DFT results

compound; space group; case; method; density of states within about 0.2 eV of the Fermi energy [states/eV per atom]
cubic SnRa2(111) slab; Fm-3m; 19.6 Å thick; LDA+SOC; 0.517